First-principles data

## a-In–Ga–Zn–O with cation ratio In:Ga:Zn = 5:1:6, Zn atom (bonded to 4 O; 3.50 Å from the defect) at an O vacancy holding two H (charge 0; as two H on metals; the missing O was bonded to 2 In and 1 Ga; nearest metals Ga at 1.8 Å, In at 2.1 Å, Zn at 3.0 Å, In at 3.2 Å and Zn at 3.4 Å)
HSE06 on r2SCAN geometries results
remark: such values missed their lab check; a learned potential made the glass; includes a lasting rearrangement of the glass
nuclear quadrupole coupling constant C_Q of ⁶⁷Zn: -20.7 MHz

## gaseous RuF2(OH), name: difluoro(hydroxo)ruthenium
B2GP-PLYP-D3(BJ)//ωB97X-D3(BJ) results
remark: not checked against measurements; a ground state's spin is unsure
EA (adiabatic): 2.41 eV

## an O vacancy in amorphous Ga-Zn oxide (Ga:Zn = 2:1), 168-atom sample no. 5
r2SCAN + transition-state theory results
remark: a learned potential made the glass; not checked against measurements; a lower path may be missing
log10 of the defect diffusion coefficient in cm²/s for charge state +2 at 100 °C: -20.8
log10 of the defect diffusion coefficient in cm²/s for charge state +2 at 200 °C: -17.0
log10 of the defect diffusion coefficient in cm²/s for charge state +2 at 300 °C: -14.6
log10 of the defect diffusion coefficient in cm²/s for charge state +2 at 400 °C: -12.9

## O-site N dopant in a-InGaZnO4, charge +1, as N bonded to an O, with O bonded to Ga at 2.04 Å, In at 2.22 Å, In at 2.58 Å, and N bonded to Ga at 1.89 Å, Zn at 2.05 Å, In at 2.14 Å
r²SCAN results
remark: a learned potential made the glass
d(O–N): 1.524 Å
highest harmonic frequency from a partial Hessian of the defect atoms only: 787 cm⁻¹
atoms-in-molecules (AIM) charge on that oxygen atom: -0.90 e
atoms-in-molecules (AIM) charge on that nitrogen atom: -0.90 e

## layered hexagonal (held flat) AlN with Zn on 6.25% of the cation sites and W on 2.08% of the cation sites, stress-free, one quasi-random Al44Zn3WN48 cell
r2SCAN+rVV10 results
effective coordination of Al atoms: 4.6
mean interatomic distance from Al to its bonded neighbors: 1.944 Å
effective coordination of Zn atoms: 4.6
mean interatomic distance from Zn to its bonded neighbors: 2.054 Å
effective coordination of W atoms: 4.6
mean interatomic distance from W to its bonded neighbors: 1.931 Å

## hexagonal niobium triiodide in P63/mcm, #193
optB88-vdW//rev-vdW-DF2 results
remark: has imaginary modes; open d shells are described poorly without a U; only collinear orders in a small cell were searched
total magnetic moment per formula unit: 0.00 μ_B
maximum atomic magnetic moment μ_max: 1.00 μ_B

## hexagonal Lu5NiPb3 intermetallic in P63/mcm, #193, relaxed using the r2SCAN functional
HSE06 + Boltzmann transport with a constant mean free path results
remark: the same calculation in r2SCAN missed its lab check
ordinary RH at 295 K (H ∥ a, low-field limit, negative if electron-like): -6.63 ×10⁻¹⁰ m³/C
ordinary Hall coefficient R0 in the low-field limit (T = 295 K, H ∥ c, negative for electrons): -5.26 ×10⁻¹⁰ m³/C
ordinary Hall effect (OHE) coefficient averaged over orientations at 295 K (weak field, negative for electrons): -6.18 ×10⁻¹⁰ m³/C

## the gas-phase ion-pair formation e⁻ + TeO2F2 → TeO2F⁺ (rearranged) + F⁻ + e⁻
PBE0-D3(BJ)//ωB97X-D3(BJ) results
remark: not checked against measurements
0 K thermochemical threshold energy: 10.00 eV

## vacuum-separated HfO2 (-101) slab containing 8 cation layers and constructed from the monoclinic structure (space group P21/c), 2 F in place of one O, substitution density 3 per 35 Å² on each surface
one-shot HSE06 on r2SCAN+rVV10 orbitals and geometries results
remark: not checked against measurements; the k-mesh can miss a band edge
electron affinity from the bulk CBM, averaged over both surfaces: 3.42 eV

## N* on Ru(0001), 1.7 N atoms per nm², energetically preferred site
rev-vdW-DF2 results
remark: this method missed its lab check on pure metals
reaction energy ΔE of NH3(g) → N(ads) + 3/2 H2(g) (ΔE < 0 exothermic): -0.38 eV

## polar orthorhombic (Pca21) HfO2 with Be on 3.12% of the cation sites and compensating vacancies on 1.56% of the O sites, stress-free, one quasi-random Hf31BeO63 cell
LDA results
remark: not checked against measurements
unit-cell dimension a: 5.182 Å
lattice constant b: 4.992 Å
unit-cell edge c: 4.987 Å

## first intermediate in the aqueous cleavage of the Al-N bond of Al(OH)2(H2O)-NHAl(OH)2(H2O) (a cluster model of AlN) by H2O2 (keeping its O-O bond), 3 further explicit waters, etchant at 1 mol/L, a path on which the metal first binds the new group; at this point: with the bond whole and a new group other than water on the metal
ωB97M-V/SMD//B3LYP-D4 results
Wiberg bond index of the Al–N bond to the leaving group: 0.46
net atomic charge of the aluminum centre from intrinsic atomic orbitals: 1.48 e
leaving-nitrogen IAO charge: -1.05 e